r2SCAN+SOC run on BaGa4 (I4/mmm), (100) surface, 11.3 Å film (remark: doubtful) finished: DOS near EF (about ±0.2 eV) = 0.467 states/eV per atom